Task: estimate the evGW0@r²SCAN result for thallium chloride(001) surface (#225) (9.5 Å thin film).
Answer: computed energy band gap 5.29 eV
As measured, bulk TlCl (cubic, Pm-3m) has a band gap of 3.2 eV.

Q: What does r2SCAN give for Sn_In⁰ in SnIn₂Ag₈ (#2) (calculated in a cell of 33 atoms)?
A: The N(E) within ~0.4 eV of EF is 0.275 states/eV per atom.

Q: What does PBEsol give for PdV₄(100) surface (#69) (10.7 Å thin film)?
A: The N(E) within ~0.2 eV of EF is 1.294 states/eV per atom.

Task: estimate the r2SCAN result for TlLi₂AsI₆(10-10) surface (#148) (8.3 Å thin film).
Answer: surface formation energy 0.10 J m⁻²

Task: estimate the HSE06 result for Va_Ba⁰ (9-fold site) in MgBa₂P₂ (#36) (calculated in a cell of 30 atoms) (remark: doubtful: the moment doesn't fit the electron count, so bands are partly filled on this k-mesh).
Answer: computed maximum gap around the Fermi energy 1.313 eV, computed energy separation between the highest filled and lowest empty states 0.000 eV, net magnetic moment of the simulation cell (spin only) 1 μB and largest atomic spin magnetic moment 0.283 μB

Q: What does r2SCAN give for ordered YGa₀.₂Al₀.₈(110) surface (#123) (7.5 Å thin film)?
A: The N(E) within ~0.2 eV of EF is 0.919 states/eV per atom.

Q: What does LDA give for Zn₂V₉Si₁₆ (#1) (two dopants in close proximity)?
A: The N(E) within ~0.4 eV of EF is 0.469 states/eV per atom.

Task: estimate the r2SCAN result for GaCuMn(11-20) surface (#187) (4.1 Å thin film).
Answer: magnetic moment 1.28 μB per atom

Task: estimate the r²SCAN+D3(BJ) result for Sn₂BaO₃(110) surface (#15) (5.0 Å thin film).
Answer: E_vac − E_CBM 2.66 eV

Task: estimate the PBEsol result for Sn₃FeLa(100) surface (#107) (4.7 Å thin film).
Answer: average nearest-neighbour interatomic distance 2.719 Å, distance between the top and bottom atomic planes of the slab 3.058 Å and minimum interatomic distance 2.557 Å

Q: What does r2SCAN give for Ga₄InAs₂Sb₃(11-20) surface (#160) (4.3 Å thin film)?
A: The surface formation energy is 0.45 J m⁻².

Q: What does LDA give for Va_Mg⁰ in Rh₂MgCaGe₂ (#12) (calculated in a cell of 24 atoms)?
A: The N(E) within ~0.4 eV of EF is 0.476 states/eV per atom.

Q: What does PBEsol give for ordered Si₀.₆₂₅Ge₀.₃₇₅N₂ (#2)?
A: The cell volume per atom is 7.8 Å³/atom.

Q: What does PBEsol+U give for Sr substituting for Sc in 2H-ScCuO2 (P63/mmc) (1 in 8)?
A: The net magnetic moment of the simulation cell (spin only) is 1 μB and the largest atomic spin magnetic moment is 0.102 μB.

Task: estimate the r2SCAN result for Hg_Ga (site 1 of 2) in Al₃Ga₂In₃P₈ (#8) (site fraction 1/4) (remark: doubtful: the moment doesn't fit the electron count, so bands are partly filled on this k-mesh).
Answer: net magnetic moment of the simulation cell (spin only) 0.529 μB and largest atomic spin magnetic moment 0.135 μB

Q: What does HISS give for a (10-10) film of MgPdGa (about 8 Å thick (on the ordered crystal's own axes), with Al for the outermost Ga)?
A: The computed energy band gap is 0.00 eV.

Task: estimate the PBEsol result for a (10-11) film of Na2Li2PbSb2 (about 8 Å thick (on the ordered crystal's own axes), with Cu for the outermost Li).
Answer: VBM depth below vacuum 3.93 eV

Q: What does SevenNet-l3i5 (machine-learned potential) give for a neutral Hf-on-Co antisite in HfCoSi (Pnma) (24-atom cell, from the pure elements)?
A: The defect formation enthalpy ΔHf is 2.16 eV.

Task: estimate the SCAN+rVV10 result for MnHfO₄ (#13) (remark: not the ground state).
Answer: computed maximum gap around the Fermi energy 1.671 eV and computed energy separation between the highest filled and lowest empty states 1.671 eV

Task: estimate the PBEsol result for La₆As₂SbBi₂P (#12).
Answer: N(E) within ~0.4 eV of EF 0.250 states/eV per atom and excess enthalpy over a mechanical mixture of C2/m La₆As₂SbBi₃ and C2/m La₆As₂SbP₃ 10.23 meV per atom

Q: What does r²SCAN+rVV10+SOC give for As_P in In₂Ni₈P (#123) (site fraction 1/4)?
A: The N(E) within ~0.4 eV of EF is 0.788 states/eV per atom.

Task: estimate the r²SCAN+SOC result for Taᵢ⁰ in ordered Ta₁.₇₅Nb₀.₂₅N (#156) (supercell size: 48 atoms, reference: pure elements) (remark: doubtful: it includes the strain energy of another functional's geometry).
Answer: defect formation enthalpy ΔHf 9.19 eV

Task: estimate the vdW-DF3-opt1 result for Tl_Al in AlAu (#62) (with 12.5% thallium).
Answer: N(E) within ~0.4 eV of EF 0.244 states/eV per atom

Task: estimate the PBEsol result for ZnAgAu₆Ba₂(010) surface (#12) (10.3 Å thin film).
Answer: vacuum work function 4.09 eV

Q: What does N12 give for Va_La⁰ (3-fold site) in SnIr₂La₅ (#69) (supercell size: 32 atoms, reference: pure elements) (remark: doubtful: it includes the strain energy of another functional's geometry)?
A: The defect formation enthalpy ΔHf is 2.53 eV.

Q: What does GAM give for Y₃Te₂Se(110) surface (#139) (8.9 Å thin film) (remark: doubtful: it includes the strain energy of another functional's geometry)?
A: The surface formation energy is 0.21 J m⁻².

Q: What does rMS-RPBEl give for Ru₃Ta₂(110) surface (#139) (6.7 Å thin film) (remark: doubtful: it includes the strain energy of another functional's geometry)?
A: The surface formation energy is 2.55 J m⁻².

Q: What does LDA give for Cr₂MnAg₂S₆(010) surface (#12) (15.4 Å thin film)?
A: The magnetic moment is 0.82 μB per atom.

Q: What does HSE06 give for Hf₂YBa₃O₉ (#164)?
A: The Voigt–Reuss–Hill shear modulus is 78.98 GPa, the E_VRH is 199.8 GPa, the elastic stiffness constant C11 is 242.3 GPa, the elastic stiffness constant C12 is 85.48 GPa, the elastic stiffness constant C13 is 98.22 GPa and the elastic stiffness constant C33 is 228.4 GPa.

Task: estimate the HSE06 result for GeSiCSn(100) surface (#25) (16.2 Å thin film) (remark: doubtful: it includes the strain energy of another functional's geometry).
Answer: surface formation energy 0.59 J m⁻²

Q: What does r²SCAN+D3(BJ) give for Va_S⁰ (next to 2 Mo and 1 W) in Mo₂TiWS₈ (#25) (calculated in a cell of 24 atoms)?
A: The mean outward relaxation of the nearest neighbours around the defect is -0.023 Å and the greatest distance moved by any host atom is 0.038 Å.

Task: estimate the HSE03 result for Au₈Pt₄La (#139).
Answer: bulk modulus B0 142 GPa